α-As2Te3 [C2/m], +4.5% shear strain between [001] and [010] by DFT (LDA) -> calculated direct band gap 0.403 eV; vs lab value: unstrained As2Te3 (monoclinic, C2/m): band gap 1.0 eV (0 K)
Mg$_{4}$La$_{4}$N$_{4}$SO$_{3}$ [Cm, monoclinic], +4.5% biaxial strain in the (001) plane by PBEsol+D3 -> calculated direct band gap 0.867 eV
Cs$_{3}$NaS$_{2}$ [P$\bar{4}$m2, tetragonal] by hybrid DFT (HSE06) -> calculated direct band gap 2.711 eV
Na$_{2}$CdBr$_{4}$ [Cmmm, orthorhombic], -2.25% uniaxial strain along [001], other dimensions held by hybrid DFT (HSE06) -> calculated direct band gap 4.387 eV, median energy of optical transitions 9.551 eV, elastic strain energy 2.263 meV atom⁻¹, uniaxial stress (+ tensile, − compressive) -0.895 GPa
SiCl$_{3}$ [R$\bar{3}$, rhombohedral], -2.4% biaxial strain in the (0001) plane by optB88-vdW -> calculated direct band gap 4.928 eV
CdGa2AsPO7 [R3] by DFT (LDA) -> calculated direct band gap 2.517 eV
C6H6O7 [P212121], at 1.5 GPa by GW (G0W0 from r2SCAN) -> calculated direct band gap 7.906 eV
CsRbPb2Br6 [P4/mmm], +1.2% shear strain between [110] and [001] by hybrid DFT (HSE06) -> calculated direct band gap 2.293 eV, elastic strain energy 0.078 meV atom⁻¹, shear stress τ 0.050 GPa
Ta$_{2}$Se$_{5}$ [Pmmn, orthorhombic], -3% biaxial strain in the (001) plane by rVV10 -> calculated direct band gap 0.525 eV
Li$_{2}$AgF$_{3}$ [P$\bar{3}$m1, trigonal], at 3 GPa by hybrid DFT (HSE06) -> calculated direct band gap 4.363 eV, median energy of optical transitions 13.62 eV
SnTeS$_{4}$ [P2/m, monoclinic], +1.5% shear strain between [100] and [010] by DD-PBE0 -> calculated direct band gap 1.611 eV
Ba$_{2}$ZnF$_{6}$ [I4/mmm, tetragonal] by hybrid DFT (HSE06) -> calculated direct band gap 8.081 eV